[RPBE//rev-vdW-DF2] conversion of adsorbed NH3 to adsorbed NH2 plus adsorbed hydrogen on Ru(10-15) covered beforehand by 0.6 p-cymene per nm², 1.69 nm² cell, cymene: p-cymene (remark: the barrier may be too high, as the path starts above the reactants' lowest state; the search may have missed a lower arrangement of the layer; the clean surface's cell may differ in width): energy of the transition state less that on the clean surface, both relative to the gas = 0.14 eV
[optB88-vdW//rev-vdW-DF2] reaction Ir(C2H4)2(acac)* → Ir(C2H4)2* + acac* on Ir(111) precovered with 23.0 B per nm², 1.61 nm² cell, acac: acetylacetonate (remark: the same calculation in rev-vdW-DF2 missed its lab check on clean surfaces' barriers; the layer has a lower arrangement that the search missed; the barrier may be too high, as the path starts above the reactants' lowest state; the search may have missed a lower arrangement of the layer; the saddle is mainly another motion than the bond's breaking; the clean surface's value is doubtful): energy of the transition state less that on the clean surface, both relative to the gas = -0.04 eV
[rev-vdW-DF2] (CH3)2NNH2* dissociation into N(CH3)2* and NH2* on Rh(111) with 7.9 preadsorbed NH per nm², 1.01 nm² surface supercell (remark: this method missed its lab check on clean surfaces' barriers; the layer rearranges into a higher form than its reference, and a lower one may exist; it binds differently on the clean surface): energy of the transition state less that on the clean surface, both relative to the gas = 1.97 eV